Simulation summary

Zn3S2Se (R3m) by PBEsol (remark: without LO-TO splitting) => highest zone-center phonon frequency 332 cm⁻¹
Tl3InP2Sb2 (C2), using the Tl3InP2Bi2 cell parameters by PBEsol => theoretical band gap 0.0 eV
Mg2Hg2S3Te (Cmmm) by PET-OMat-S (machine-learned potential) => lowest optical phonon at the zone centre (negative if imaginary) -64.45 cm⁻¹
Mn6InGaC2 (Fm-3m), ε = +2% along [001], all other strain components zero by r²SCAN => density of states within about 0.2 eV of the Fermi level 0.444 states/eV per atom, spin polarisation near the Fermi level -39.37 %, largest spin moment on one atom 3.295 μB, energy relative to the unstrained cell 3.967 meV/atom, uniaxial stress, positive in tension 4.835 GPa
Pt8Sn (I4/mmm) by PBEsol => formation energy -0.2 eV per atom
Pt3SSe2Te3 (P3m1), +1% uniaxial strain along [1-100] by r2SCAN+D3(BJ) (remark: without LO-TO splitting) => highest zone-center phonon frequency 279 cm⁻¹
Ca2RuZn6 (P-3m1) by r²SCAN => volume 18 Å³ per atom
MgCdTeS (Pm) by PET-MAD-S 1.6 (machine-learned potential) => volume 29 Å³ per atom
Ag2PbSnCl6 (R3) by TM (remark: doubtful: it relaxed to a cell whose proportions differ from the given one's by over 8%) => mean electron effective mass 1.08 electron masses
Au2CuSn (R3m) by r²SCAN => volume 19 Å³ per atom
Mg3V2O8 (Cmce), biaxially strained by +0.5% in the (001) plane by DD-RSH-CAM => theoretical band gap 7.0 eV [measured: unstrained Mg3V2O8 (Cmce): optical gap 3.85 eV (fundamental absorption boundary, optical absorption)]
ScRhCuZn (F-43m) by HSE06 => density of states within about 0.2 eV of the Fermi level 0.470 states/eV per atom, mean Fermi velocity 6.145 10⁵ m/s, shear modulus (Hill average) 19.81 GPa, Young's modulus (Hill average) 56.49 GPa, elastic constant C11 129.7 GPa, elastic constant C12 124.4 GPa
Hg4S3Te (P-4m2) by PET-OMat-S (machine-learned potential) => formation energy -0.1 eV per atom
Ag2LiAsSe4 (I-4) by HSE06 => formation energy -0.4 eV per atom
Zr2Co2FeNi (C2/m) by PBEsol+SOC => density of states within about 0.2 eV of the Fermi level 0.972 states/eV per atom, largest spin moment on one atom 1.850 μB, largest orbital moment on one atom, in size 0.058 μB
CdHg5Se2Te4 (Cm) by MACE-MPA-0 (machine-learned potential) (remark: without LO-TO splitting) => highest zone-center phonon frequency 148 cm⁻¹